With rev-vdW-DF2//r2SCAN+rVV10, we obtain for the reaction Hf(NMe2)2* + F* + Ga(NMe2)3(g) → Hf(NMe2)3* + GaF(NMe2)2(g) at a top Hf atom (originally bonded to 6 F) on glassy HfF4 (1.39 nm^2 surface supercell) (remark: not checked against measurements; a state may be metastable; one site of one small amorphous model) a reaction energy ΔE for taking up the ligand of 0.43 eV.

With HSE06 on r2SCAN+rVV10 geometries, we obtain for polar orthorhombic (Pca21) Hf0.5Zr0.5O2 with Sc on 12.5% of the cation sites and compensating vacancies on 3.12% of the O sites ((111) film at 0% biaxial strain, one quasi-random Hf14Zr14Sc4O62 cell, lowest unconstrained path found for polarization reversal in 32 formula units) a computed energy band gap (at the transition state) of 5.4 eV.

Calculations on the band of the O-H stretch of weakly hydrogen-bonded OH bonded to Si (the lower in wavenumber of 2 such; one mode per cell) at the reacting site before the step O-HfCl3* + O → O-HfOCl2* + Cl (earlier: HfCl4 binds at O-H and loses Cl as HCl) on α-cristobalite SiO2(101) with 4.9 single silanols per nm² (1.6 nm² cell) with DFT-PBEsol (remark: such values missed their lab check in r2SCAN+rVV10) yield a harmonic frequency of 3496 cm^-1.

With harmonic transition-state theory on r2SCAN+rVV10//rev-vdW-DF2, we obtain for the reaction Al(N(CH3)2)3* → Al(N(CH3)2)2* + N(CH3)2* on Al/Sc-terminated Al3Sc(111) precovered with 2.0 acac per nm² (2.03 nm² cell, acac: acetylacetonate) (remark: the same calculation in rev-vdW-DF2 missed its lab check on clean surfaces' barriers; the layer rearranges into a higher form than its reference, and a lower one may exist; may be too fast, as any rise to the separated fragments isn't counted) a log10 of the forward rate coefficient in s⁻¹ at 200 °C of 4.9, a log10 of the forward rate coefficient in s⁻¹ at 300 °C of 6.3 and a log10 of the forward rate coefficient in s⁻¹ at 400 °C of 7.3.

With r2SCAN+rVV10, we obtain for the reaction O-H* + NiCp2 → O-Ni(C5H5)* + CpH (first ligand exchange) on monoclinic HfO2(-111) with hydroxyl coverages of 2.3 OH/nm² (terminal) and 2.3 OH/nm² (bridging) (periodic surface cell, 1.31 nm²) (remark: not checked against measurements) an energy of adsorption before reaction, with negative values for bound states of -0.92 eV, a reaction energy from separated reactants to separated products, best site found of -0.10 eV and a ΔE_rxn from the separated reactants to the adsorbed products, prior to desorption of -0.46 eV.

With r2SCAN with a full core hole, we obtain for an O atom (of a hydroxyl; neighbours In at 2.07 Å (which has 6 O), In at 2.17 Å (5 O); H at 0.979 Å; 0.98 Å from the defect) at interstitial H (charge +1; as a hydroxyl; nearest metals In at 2.5 Å, In at 2.5 Å, In at 2.7 Å, Zn at 3.0 Å and In at 3.3 Å) in In-Ga-Zn oxide (amorphous, 2:1:2 metal atomic ratio) (broadening width 1 eV, energies corrected to reproduce the experimental peak in ZnO) (remark: not checked against measurements; a learned potential made the glass) an absolute height of the 1st of 3 peaks in the oxygen K-edge absorption spectrum of 0.84 Mb, an O K-edge XAS intensity at the top of peak 2 of 3 (as a cross section) of 1.05 Mb and an O K-edge XANES peak cross-section (peak 3 of 3) of 1.11 Mb.

Calculations on an O atom (bonded to 4 In; 3.77 Å from the defect) at interstitial H (charge -1; as H on metal; nearest metals In at 1.7 Å, In at 2.5 Å, In at 3.1 Å, In at 3.3 Å and In at 3.4 Å) in amorphous indium-zinc oxide (5:1 In:Zn) with DFT-r2SCAN (remark: such values missed their lab check; a learned potential made the glass; usually not the lowest form at this charge; includes a lasting rearrangement of the glass) yield a ¹⁷O quadrupole coupling C_Q (eQV_zz/h) of 1.81 MHz and an asymmetry ηQ of the quadrupole coupling tensor of 0.75.

With RPBE//rev-vdW-DF2, we obtain for Zr(cyclo[CCHCHCHCH])Cp adsorbed on Al-terminated D023-ZrAl3(110) (remark: the same calculation in rev-vdW-DF2 missed its lab check; an adsorbate's ring lies on the surface, and has nearly left its metal) a formation energy (reference species: Zr(s), CH4(g), H2(g)) of 11.15 eV.

With DFT-HSE06, we obtain for a complex of Mg substituting for Si and Be substituting for Si in 4H-SiC (4H polytype, charge -1, spin 1/2, on the hexagonal site of Si and the hexagonal site of Si, about C1 symmetry, nucleus: Mg with 4 C at 2.06 to 2.19 Å, part of the defect, 2.17 Å from the atom with the most spin) (remark: may be spin-contaminated; the isotropic part lacks core polarization) a smallest-magnitude principal value of the ²⁵Mg hyperfine tensor of 2.39 MHz, an intermediate-magnitude principal value of the ²⁵Mg hyperfine tensor of 7.17 MHz and a largest-magnitude principal value of the ²⁵Mg hyperfine tensor of 12.7 MHz.

With harmonic transition-state theory on optB88-vdW//rev-vdW-DF2, we obtain for Al(CH3)2Cl* → Al(CH3)2* + Cl* on Al-terminated θ-CuAl2(001) with 6.8 I/nm² preadsorbed (cell cross-section 1.46 nm^2) (remark: the same calculation in rev-vdW-DF2 missed its lab check on clean surfaces' barriers; the saddle has no imaginary mode on a rigid slab; the surface itself rearranges; any barrier to entering the layer is left out; may be too fast, as any rise to the separated fragments isn't counted) a log10 of the reactive sticking probability at 300 °C, assuming no blocking by the layer of -6.0.

Calculations on an ordered monolayer of the phosphonic acid C8H19O3P (R-PO(OH)2 → RPO3H* + ½ H2, R = octyl) on bare (0001) surface of θ-TaN ending in an Ta layer (coverage 3.84 molecules nm⁻², 2 per surface cell) with BEEF-vdW on rev-vdW-DF2 geometries (remark: not checked against measurements; the uncoated surface has a lower, rebuilt form; a head's P has sunk onto the metal, so it's no plain phosphonate; a packing that reacted further is lower, so the layer may not last; a proton has passed between the heads, so the equation gives their average form) yield an average reaction energy per adsorbate (uncoated surface and gas as reference, negative = favourable) of -3.22 eV.

With r2SCAN on r2SCAN+rVV10 geometries, we obtain for the reaction Si-N + HBr → Si-Br + H-N of one molecule with one Si-N bond in Si4O5N2 glass (for a single 1.75 Å bond selected for its low transition-state energy, attacked Si coordinated by 2 O and 2 N, leaving N by 3 Si at 115° and 129° to that bond) (remark: the same calculation in r2SCAN+rVV10 missed its lab check on reaction energies; a learned potential made the glass; the attacked bond doesn't fully break) an energy change on reaction, starting from the free gas and the gas-free glass (negative when favoured) of 0.11 eV.

With rev-vdW-DF2, we obtain for an ordered monolayer of the amine C10H6F17N (R-NH2 → RNH2*, R = 1H,1H,2H,2H-perfluorodecyl) on bare WC(0001), ending in W (remark: this kind of calculation missed its lab check) a SAM packing density with the lowest energy per adsorbate (2.28 vs 2.73 vs 3.42) of 3.42 molecules/nm².

With DFT-r2SCAN, we obtain for an O atom (bonded to 1 In, 1 Ga and 2 Zn; 2.50 Å from the defect) at an O vacancy with one H 2.6 Å away (charge -1; as H on metal; the missing O was bonded to 3 In and 1 Zn; the metals nearest to the vacant site are In at 1.8 Å, Zn at 2.3 Å, In at 2.3 Å, In at 2.6 Å and Zn at 2.8 Å) in In-Ga-Zn oxide (amorphous, 2:1:3 metal atomic ratio) (remark: such values missed their lab check; a learned potential made the glass; it may ionize in a larger cell; metals trap two of the electrons, and in HSE06 such forms are almost never as stable as charge +1) a ¹⁷O quadrupole coupling C_Q (eQV_zz/h) of -2.87 MHz and an asymmetry ηQ of the quadrupole coupling tensor of 0.32.

With r2SCAN with half a core hole, we obtain for an O atom (neighbours Ga at 1.92 Å (which has 3 O), In at 2.15 Å (5 O), In at 2.23 Å (6 O), In at 2.39 Å (6 O); 3.2 Å from the defect) at an O vacancy (charge 0; the missing O was bonded to 1 In, 1 Ga and 1 Zn; nearest metals Ga at 1.5 Å, In at 1.9 Å, Zn at 2.5 Å, Ga at 3.4 Å and Zn at 3.5 Å) in In-Ga-Zn oxide (amorphous, 2:1:1 metal atomic ratio) (broadening width 1 eV, energies corrected to reproduce the experimental peak in ZnO) (remark: not checked against measurements; a learned potential made the glass) an absolute height of the 1st of 3 peaks in the oxygen K-edge absorption spectrum of 0.89 Mb, an O K-edge XAS intensity at the top of peak 2 of 3 (as a cross section) of 1.23 Mb and an O K-edge XANES peak cross-section (peak 3 of 3) of 0.40 Mb.

With r2SCAN+rVV10, we obtain for MoCl5 on fluorinated anatase TiO2(101) (5.2 terminal and 5.2 bridging F per nm²) (0.86 intact molecules per nm²) (remark: not checked against measurements; the gap nearly closes, so it's sensitive to the cell and method) an adsorption energy (negative if bound) of -0.60 eV.

With PBE0-D3(BJ)//ωB97X-D3(BJ), we obtain for the gas-phase protolysis WH2(O)Cl2 + H2 → WH3(O)Cl + HCl (remark: the same calculation in ωB97M-V missed its lab check on transition metals' reaction enthalpies) a 298 K reaction enthalpy of 90.6 kJ mol⁻¹.

Calculations on vacancy-mediated migration of K in cubic NiAl (Pm-3m, cubic) (substitutional on the Al site, paired with V_Al) with DFT-r2SCAN (remark: not checked against measurements; in the lowest pair an atom of Ni has filled the Al vacancy and left its own site empty) yield a binding energy of the solute–vacancy pair (positive values mean binding) of 1.08 eV.

Calculations on the Langmuir–Hinshelwood step SiH4* + Cl* → SiH3* + HCl* on Cl-precovered (8.9 Cl per nm²), Si-terminated Mo3Si(110) (cell cross-section 1.35 nm^2) with r2SCAN+rVV10//rev-vdW-DF2 (remark: the same calculation in rev-vdW-DF2 missed its lab check on clean surfaces' barriers; the layer rearranges into a higher form than its reference, and a lower one may exist; it binds differently on the clean surface) yield a change in apparent activation energy relative to the clean surface, both measured from the gas phase of 3.22 eV.

With HSE06+D3(BJ), we obtain for an O vacancy with added N near the interface of amorphous SiO2 on monolayer MoS2 (1.8 Å into the amorphous SiO2 from interface 1) (remark: one site in one model; shallow levels aren't counted) a charge state of lowest formation energy for EF at the MoS2 monolayer VBM of 0.00 e and an energetically most favourable defect charge with the Fermi level at the CB edge of a single MoS2 layer of -1 e.

With PBE0-D3(BJ) on r2SCAN+rVV10 geometries, we obtain for the reaction Mg-O + NH3 → Mg-NH2 + H-O of one molecule with one Mg-O bond in amorphous CaMgSi2O6 (at one 2.19 Å bond picked as typical, with the attacked Mg bonded to 6 O, and the leaving O to 1 Si, 2 Mg and 1 Ca at angles of 93°, 113° and 138° to the bond) (remark: barely checked against measurements; a learned potential made the glass; other bonds change too; probably about 0.2 eV too low, to judge by coupled cluster on molecules; the search is unsure in glasses with a metal; includes the molecule's move from another atom, where it may react more easily) an E_act with respect to the molecule's most favorable state next to the bond of 2.04 eV.

With LC-ωPBE-D3(BJ)/SMD//B3LYP-D4, we obtain for the aqueous cleavage of the Ge-Si bond of GeH2F-SiH3 (a cluster model of SiGe) by OH⁻ (3 further explicit waters, etchant at 1 mol/L, associative path) (remark: this method missed its lab check; no saddle was found, so a constrained structure stands in for it; in ωB97M-V/SMD it lies below a neighboring minimum, so is no barrier from that side) a ΔG_TS1 relative to the sum of the isolated reactants (Ge–O bond making, T = 25 °C) of 30.5 kJ mol⁻¹.

With RPBE//rev-vdW-DF2, we obtain for the reaction Ti(N(CH3)2)2Cl2* → Ti(CH3NCH2)(N(CH3)2)Cl2* + H* on Si/Ti-terminated C54-TiSi2(131) (axes a < b < c) (remark: the barrier may be too low, as DFT didn't follow the whole path; it probably has a faster way to split) an ETS − EIS, with the adsorbed reactant as initial state of 1.02 eV and an Ea,app (from the gas-phase reactant) of 0.11 eV.

Calculations on tetragonal VAl3 (I4/mmm, tetragonal) (D0₂₂, (001)[110] shear, other stress components relaxed) with DFT-r2SCAN (remark: run without spin, though a magnetic state lies lower at the highest stress) yield a shear stress (true) at 1.4% applied shear strain of 1.62 GPa, a shear stress (true) at 3.5% applied shear strain of 4.04 GPa, a shear stress (true) at 7% applied shear strain of 7.90 GPa, a shear stress (true) at 10.5% applied shear strain of 11.4 GPa, a shear stress (true) at 14% applied shear strain of 14.6 GPa and a shear stress (true) at 17.5% applied shear strain of 17.1 GPa.